Simulation summary

r2SCAN+rVV10 run on MgTe (F-43m) finished: r2SCAN-BTE κ_l ∥ a at 300 K = 15.26 W/(m·K), b-axis κ_l at T = 300 K obtained by solving the BTE with the r²SCAN functional = 15.26 W/(m·K), c-axis phonon thermal conductivity κ_ph at T = 300 K (Boltzmann transport equation, r²SCAN meta-GGA) = 15.26 W/(m·K), phonon mean free path at 50% cumulative lattice thermal conductivity at 300 K (BTE, r2SCAN) = 123.3 nm, mean κ_lat at 300 K with no phonon–isotope scattering (r2SCAN phonon BTE) = 16.02 W/(m·K), proportion of heat-carrying phonon scattering due to four-phonon interactions in an r2SCAN BTE calculation at 300 K = 18.4 %
DFT-HSE06 run on NdGa3(BO3)4 (R32) (remark: 4f levels left out) finished: computed band gap = 6.61 eV
DFT-r2SCAN run on Sc4CoRu3 (I4/mmm) finished: maximum local magnetic moment = 1.32 μ_B, saturation magnetization = 0.00 T, magnitude of the spin polarization at the Fermi level = 0.00 %, FM stabilisation energy against the most favourable competing order = -81 meV per magnetic atom
DFT-r2SCAN run on Rb3BP2 (C2/c), (11-1) surface finished: ionization potential (IP) = 2.94 eV
DFT-HSE06 run on AlCrO3 (R-3), temperature: 300 (remark: without scattering by spins) finished: lattice thermal conductivity along the most conductive direction at 300 K from the Boltzmann transport equation with HSE06 = 33.49 W/(m·K), mean lattice contribution to the thermal conductivity at 300 K with all elements monoisotopic (Boltzmann equation, HSE06) = 32.57 W/(m·K), a-axis lattice thermal conductivity at 300 K (BTE, HSE06) = 31.79 W/(m·K), κ_L along b at 300 K (BTE, HSE06) = 31.79 W/(m·K), lattice thermal conductivity along the c axis at 300 K (BTE, HSE06) = 33.49 W/(m·K)
Boltzmann equation in the hybrid HSE06 run on stannite CuZn2InS4 (I-42m), temperature: 300 finished: direction-averaged lattice thermal conductivity κ_lat at 300 K from the HSE06 phonon BTE = 13.46 W/(m·K), smallest principal value of the HSE06 BTE lattice thermal conductivity tensor at 300 K = 13.38 W/(m·K), ratio of maximum to minimum directional lattice thermal conductivity at 300 K from the Boltzmann transport equation with HSE06 = 1.02, mean frequency-normalised phonon linewidth at 300 K from HSE06 Boltzmann transport = 1.90 %, proportion of lattice thermal conductivity due to interband phonon tunnelling at 300 K (Boltzmann transport, HSE06) = 1.00 %
DFT-r2SCAN run on La3Ge2Cl (Immm), (001) surface finished: work function φ = 2.32 eV
HSE06+D3 run on K3Ca(HPO4)(PO4) (Cm) finished: computed minimum direct band gap = 6.98 eV, crystallographic density D_x = 2.85 g/cm^3, decomposition energy (negative if stable) = -24 meV/atom
Boltzmann equation in r2SCAN+rVV10 run on ε-In2S3 finished: r2SCAN BTE coherent share of κ_lat at 300 K = 5.45 %, κ_lat anisotropy (most conductive over least conductive direction) at T = 300 K in r2SCAN with a dispersion correction = 1.26, κ_lat along the lowest-conductivity axis (T = 300 K, r2SCAN+rVV10) = 3.81 W/(m·K), mean fractional phonon linewidth ⟨Γ/ω⟩ at T = 300 K from vdW-corrected r²SCAN = 2.8 %, κ_l,avg (300 K, phonon BTE, r2SCAN) = 4.14 W/(m·K)
DFT-r2SCAN run on PtTe5 (P2/m) finished: crystallographic density D_x = 7.65 g/cm^3, decomposition energy (negative if stable) = 43 meV/atom, atomisation energy per atom = 3.01 eV atom⁻¹, density of states at the Fermi level = 0.23 per eV per atom
Ziman's formula (on r2SCAN's electron-phonon coupling, with PBEsol's spin-orbit correction) run on Li5Sn2 (R-3m) finished: phonon-limited TCR at 300 K (r2SCAN, including any SOC correction) = 0.379 % per K
HSE06+D3 run on Sc3Ga5O12 (Ia-3d) finished: static ε_r = 18.7